compound; symmetry; case; theory; remark; result
(100)-oriented SnNi2Sb surface; #59; film thickness 11.9 Å; HSE06; -; electronic DOS in a window of about ±0.2 eV centered on the Fermi energy 0.410 states/eV per atom
(10-10)-oriented CrAuTe2 surface; #166; film thickness 4.6 Å; HSE06; -; "electronic DOS in a window of about ±0.2 eV centered on the Fermi energy 0.228 states/eV per atom; spin polarization P close to the Fermi level 83.05 %; maximum site-projected spin moment 4.051 μB"
(100)-oriented Cr4Mo surface; #87; film thickness 12.9 Å; HSE06; -; electronic DOS in a window of about ±0.2 eV centered on the Fermi energy 0.508 states/eV per atom
(110)-oriented CsCl-type YAl surface; -; film thickness 15.1 Å; GGA-PBEsol; -; electronic DOS in a window of about ±0.2 eV centered on the Fermi energy 0.499 states/eV per atom
CoFe4Si; -; film, in (101) orientation,, ~11 Å thick, indexed on the ordered crystal's axes, outermost Fe replaced by Os; HSE06; -; "electronic DOS in a window of about ±0.2 eV centered on the Fermi energy 0.322 states/eV per atom; spin polarization P close to the Fermi level -15.90 %; maximum site-projected spin moment 3.204 μB"
(100)-oriented NbTaC2 surface; #129; film thickness 4.7 Å; GGA-PBEsol; -; electronic DOS in a window of about ±0.2 eV centered on the Fermi energy 0.685 states/eV per atom
PtRuBaO6; #149; -; r²SCAN; -; "electronic DOS in a window of about ±0.2 eV centered on the Fermi energy 0.363 states/eV per atom; spin polarization P close to the Fermi level 98.72 %; maximum site-projected spin moment 1.307 μB"
Mg2Rh3In; Cmmm; (010) surface, 13.2 Å film; HSE06; -; electronic DOS in a window of about ±0.2 eV centered on the Fermi energy 0.387 states/eV per atom
Sr3Au2Sn; P4/mmm; (110) surface, 10.7 Å film; GGA-PBEsol; -; electronic DOS in a window of about ±0.2 eV centered on the Fermi energy 0.552 states/eV per atom
NiIrY2; #11; -; HSE12+SOC; -; electronic DOS in a window of about ±0.2 eV centered on the Fermi energy 0.396 states/eV per atom
NbTaTi2N4; #139; -; HSEsol; -; electronic DOS in a window of about ±0.2 eV centered on the Fermi energy 0.358 states/eV per atom
(001)-oriented Sc2Ge surface; #129; film thickness 7.4 Å; r2SCAN+rVV10; -; electronic DOS in a window of about ±0.2 eV centered on the Fermi energy 0.376 states/eV per atom
Ag8Y; #139; -; rev-vdW-DF2; -; electronic DOS in a window of about ±0.2 eV centered on the Fermi energy 0.430 states/eV per atom
(110)-oriented NbTi surface; #123; film thickness 14.5 Å; GGA-PBEsol; -; electronic DOS in a window of about ±0.2 eV centered on the Fermi energy 1.611 states/eV per atom
(110)-oriented Al5Ir4Ta surface; #123; film thickness 8.3 Å; HSE06; -; electronic DOS in a window of about ±0.2 eV centered on the Fermi energy 0.296 states/eV per atom
(10-10)-oriented Al3IrCa3Si2 surface; #189; film thickness 17.8 Å; GGA-PBEsol; -; electronic DOS in a window of about ±0.2 eV centered on the Fermi energy 0.623 states/eV per atom
(11-20)-oriented Cu5Co2 surface; #166; film thickness 6.2 Å; LDA; -; "electronic DOS in a window of about ±0.2 eV centered on the Fermi energy 0.654 states/eV per atom; spin polarization P close to the Fermi level -47.04 %; maximum site-projected spin moment 1.794 μB"
(11-20)-oriented Ag2AuPt surface; #166; film thickness 5.6 Å; optB88-vdW; doubtful; electronic DOS in a window of about ±0.2 eV centered on the Fermi energy 0.529 states/eV per atom
SnInCu; -; film, in (101) orientation,, thickness ≈ 11 Å, indexed as {111} in the underlying cubic cell; LDA; doubtful; electronic DOS in a window of about ±0.2 eV centered on the Fermi energy 0.372 states/eV per atom
Pt2VS4Te2; #12; atomically thin sheet, layer number N = 1; r2SCAN+D3(BJ); doubtful; "electronic DOS in a window of about ±0.2 eV centered on the Fermi energy 0.154 states/eV per atom; spin polarization P close to the Fermi level 70.61 %; maximum site-projected spin moment 1.360 μB"
(110)-oriented NiCoFe surface; #123; film thickness 6.9 Å; optPBE-vdW; -; "electronic DOS in a window of about ±0.2 eV centered on the Fermi energy 1.212 states/eV per atom; spin polarization P close to the Fermi level -70.70 %; maximum site-projected spin moment 2.889 μB"
CuY2Te; #63; -; GGA-PBEsol; -; "electronic DOS in a window of about ±0.2 eV centered on the Fermi energy 0.620 states/eV per atom; isotropic shear modulus μ (Hill approximation) 33.41 GPa; VRH-averaged elastic modulus E 86.38 GPa; ν (Hill average) 0.293; polycrystalline longitudinal sound velocity 4.270 km s⁻¹; S-wave velocity of the polycrystalline material 2.311 km s⁻¹"
Al2GaNiPd2Hf3; -; film, in (010) orientation,, thickness ≈ 12 Å, indexed as {10-10} in the underlying hexagonal cell, Au substituted for the outermost Pd; r²SCAN; -; electronic DOS in a window of about ±0.2 eV centered on the Fermi energy 0.518 states/eV per atom
(11-20)-oriented Al2SrH2 surface; #164; film thickness 9.0 Å; vdW-DF-C09; -; electronic DOS in a window of about ±0.2 eV centered on the Fermi energy 0.383 states/eV per atom